Compound, Space group, System, Functional, Remark, Net moment [μB per atom]
TiMnFe2Ir2Al2, P-4m2, "P-4m2 ordering, 100% unlike pairs", r2SCAN, "doubtful: the cells may be in different spin or electronic states, so their differences needn't come from the stated change", 0.67
FePd2Ni5, I4/mmm, 1.5 GPa, PBEsol, -, 0.79
RuNi2Pt2Pd, P4/mmm, -2% biaxial strain in the (001) plane, WC, -, 0.22
Ni7Cu2, P-31m, 12 GPa, LDA (VWN), -, 0.36
BaCrV2O8, P-3m1, -, MS2, -, 0.17
LuMn2Si2, I4/mmm, -, vdW-DF2, -, 0.73
Co2Cu3In5, P3m1, 16 GPa, r2SCAN, -, 0.23
copper(II) hexafluorozirconate (CuZrF6), R-3, -, HSE06+D3(BJ), -, 0.12